Simulation summary

r2SCAN run on Ca2PdCu (Fm-3m, cubic) finished: mean atoms-in-molecules (AIM) basin volume for Ca = 14.1 Å3, mean atoms-in-molecules (AIM) basin volume for Pd = 32.5 Å3, mean atoms-in-molecules (AIM) basin volume for Cu = 26.5 Å3
r2SCAN run on Sc4HfIn5 (P4/mmm, tetragonal) finished: mean atoms-in-molecules (AIM) basin volume for Sc = 13.8 Å3, mean atoms-in-molecules (AIM) basin volume for Hf = 18.9 Å3, mean atoms-in-molecules (AIM) basin volume for In = 29.2 Å3
r2SCAN run on SrCu2Ge (P63/mmc) finished: mean atoms-in-molecules (AIM) basin volume for Sr = 20.7 Å3, mean atoms-in-molecules (AIM) basin volume for Cu = 17.9 Å3, mean atoms-in-molecules (AIM) basin volume for Ge = 24.7 Å3
r2SCAN run on Rb2KHfOF5 (I4mm, tetragonal) finished: mean atoms-in-molecules (AIM) basin volume for Rb = 28.0 Å3, mean atoms-in-molecules (AIM) basin volume for K = 17.9 Å3, mean atoms-in-molecules (AIM) basin volume for Hf = 10.1 Å3, mean atoms-in-molecules (AIM) basin volume for O = 20.3 Å3, mean atoms-in-molecules (AIM) basin volume for F = 17.1 Å3
r2SCAN+rVV10 run on C12H11N3O2 (P-1) finished: mean atoms-in-molecules (AIM) basin volume for C = 9.6 Å3, mean atoms-in-molecules (AIM) basin volume for H = 6.2 Å3, mean atoms-in-molecules (AIM) basin volume for O = 15.1 Å3, mean atoms-in-molecules (AIM) basin volume for N = 14.0 Å3
r2SCAN+U run on Tl2CdMoF6 (Fm-3m) finished: mean atoms-in-molecules (AIM) basin volume for Tl = 29.4 Å3, mean atoms-in-molecules (AIM) basin volume for Cd = 16.8 Å3, mean atoms-in-molecules (AIM) basin volume for Mo = 12.5 Å3, mean atoms-in-molecules (AIM) basin volume for F = 14.2 Å3
r2SCAN run on Ba6Ru3O14 (P3) finished: mean atoms-in-molecules (AIM) basin volume for Ba = 24.7 Å3, mean atoms-in-molecules (AIM) basin volume for Ru = 12.2 Å3, mean atoms-in-molecules (AIM) basin volume for O = 16.3 Å3
r2SCAN run on La2MgNi3Sn4 (P-4m2, tetragonal) finished: mean atoms-in-molecules (AIM) basin volume for La = 23.2 Å3, mean atoms-in-molecules (AIM) basin volume for Mg = 6.6 Å3, mean atoms-in-molecules (AIM) basin volume for Ni = 18.0 Å3, mean atoms-in-molecules (AIM) basin volume for Sn = 27.2 Å3
r2SCAN run on V3Ni2Rh3 (Pmmm) finished: mean atoms-in-molecules (AIM) basin volume for V = 9.8 Å3, mean atoms-in-molecules (AIM) basin volume for Ni = 12.0 Å3, mean atoms-in-molecules (AIM) basin volume for Rh = 15.8 Å3
r2SCAN run on Rh4PdIn5 (P4/mmm, tetragonal) finished: mean atoms-in-molecules (AIM) basin volume for Rh = 18.1 Å3, mean atoms-in-molecules (AIM) basin volume for Pd = 18.3 Å3, mean atoms-in-molecules (AIM) basin volume for In = 15.2 Å3
r2SCAN run on Ba4Y3F17 (P1, triclinic) finished: mean atoms-in-molecules (AIM) basin volume for Ba = 22.6 Å3, mean atoms-in-molecules (AIM) basin volume for Y = 11.7 Å3, mean atoms-in-molecules (AIM) basin volume for F = 13.7 Å3
r2SCAN+rVV10 run on RbSnICl2 (P2_1/m, monoclinic) finished: mean atoms-in-molecules (AIM) basin volume for Rb = 28.5 Å3, mean atoms-in-molecules (AIM) basin volume for Sn = 27.0 Å3, mean atoms-in-molecules (AIM) basin volume for I = 49.5 Å3, mean atoms-in-molecules (AIM) basin volume for Cl = 34.2 Å3
r2SCAN run on Ni5Pt7 (C2/m, monoclinic) finished: mean atoms-in-molecules (AIM) basin volume for Ni = 10.2 Å3, mean atoms-in-molecules (AIM) basin volume for Pt = 16.1 Å3
r2SCAN run on Sc2Rh2Ga (Immm, orthorhombic) finished: mean atoms-in-molecules (AIM) basin volume for Sc = 11.2 Å3, mean atoms-in-molecules (AIM) basin volume for Rh = 23.9 Å3, mean atoms-in-molecules (AIM) basin volume for Ga = 17.0 Å3
r2SCAN run on FeRh2Ir (I-4m2) finished: mean atoms-in-molecules (AIM) basin volume for Fe = 9.6 Å3, mean atoms-in-molecules (AIM) basin volume for Rh = 14.1 Å3, mean atoms-in-molecules (AIM) basin volume for Ir = 16.4 Å3
r2SCAN run on Ca2Au7In (P-4m2) finished: mean atoms-in-molecules (AIM) basin volume for Ca = 14.1 Å3, mean atoms-in-molecules (AIM) basin volume for Au = 24.3 Å3, mean atoms-in-molecules (AIM) basin volume for In = 18.2 Å3
r2SCAN+rVV10 run on FrAuCl3 (I4/mmm, tetragonal) finished: mean atoms-in-molecules (AIM) basin volume for Fr = 41.6 Å3, mean atoms-in-molecules (AIM) basin volume for Au = 20.4 Å3, mean atoms-in-molecules (AIM) basin volume for Cl = 28.9 Å3
r2SCAN run on La5Mg2Al (I4/mmm, tetragonal) finished: mean atoms-in-molecules (AIM) basin volume for La = 31.7 Å3, mean atoms-in-molecules (AIM) basin volume for Mg = 28.0 Å3, mean atoms-in-molecules (AIM) basin volume for Al = 38.5 Å3
r2SCAN+rVV10 run on Th2IrBr2 (R-3m, rhombohedral) finished: mean atoms-in-molecules (AIM) basin volume for Th = 23.1 Å3, mean atoms-in-molecules (AIM) basin volume for Ir = 30.4 Å3, mean atoms-in-molecules (AIM) basin volume for Br = 37.4 Å3
r2SCAN run on ZnSnF4 (C2/c, monoclinic) finished: mean atoms-in-molecules (AIM) basin volume for Zn = 8.7 Å3, mean atoms-in-molecules (AIM) basin volume for Sn = 23.7 Å3, mean atoms-in-molecules (AIM) basin volume for F = 15.5 Å3
r2SCAN run on Co3RuS8 (R-3) finished: mean atoms-in-molecules (AIM) basin volume for Co = 9.9 Å3, mean atoms-in-molecules (AIM) basin volume for Ru = 13.5 Å3, mean atoms-in-molecules (AIM) basin volume for S = 16.1 Å3
r2SCAN run on TaNiCuAl (F-43m, cubic) finished: mean atoms-in-molecules (AIM) basin volume for Ta = 14.4 Å3, mean atoms-in-molecules (AIM) basin volume for Ni = 16.4 Å3, mean atoms-in-molecules (AIM) basin volume for Cu = 15.2 Å3, mean atoms-in-molecules (AIM) basin volume for Al = 7.8 Å3
r2SCAN run on Y4Rh5In (P4/mmm, tetragonal) finished: mean atoms-in-molecules (AIM) basin volume for Y = 14.3 Å3, mean atoms-in-molecules (AIM) basin volume for Rh = 23.7 Å3, mean atoms-in-molecules (AIM) basin volume for In = 16.6 Å3
r2SCAN+rVV10 run on C13H17Cl2N5O2Pt (P-1, triclinic) finished: mean atoms-in-molecules (AIM) basin volume for Pt = 18.8 Å3, mean atoms-in-molecules (AIM) basin volume for C = 10.2 Å3, mean atoms-in-molecules (AIM) basin volume for O = 16.7 Å3, mean atoms-in-molecules (AIM) basin volume for N = 10.9 Å3, mean atoms-in-molecules (AIM) basin volume for H = 5.5 Å3, mean atoms-in-molecules (AIM) basin volume for Cl = 32.9 Å3